* lead titanium oxide (PbTi$_{2}$O$_{5}$) in Pmmn, #59: r2SCAN meta-GGA lattice constant a 3.744 Å, lattice constant b 11.59 Å, lattice constant c 5.072 Å, density 5.781 g/cm³, mean distance to the nearest neighbour 1.907 Å, shortest distance from Ti to its first shell of neighbours 1.704 Å
* nickel silicide (Ni$_{3}$Si) in I4/mmm, #139: r2SCAN+rVV10 volume 10.4 Å³ per atom
* vanadium copper carbide (V$_{2}$Cu$_{2}$C) in R$\bar{3}$m, #166: DFT (PBEsol) bulk modulus 178 GPa
* molybdenum tungsten selenide (MoWSe$_{6}$) in C2/m, #12: DFT (PBEsol) shear modulus (Hill average) 63.61 GPa, Young's modulus (Hill average) 155.2 GPa, highest zone-centre vibration of the computed cell 270.8 cm⁻¹, energy of mixing from WSe3 and MoSe3 in the Im-3 structure 0.293 meV/atom, Poisson's ratio (Hill average) 0.220, longitudinal speed of sound in a polycrystal 4.928 km/s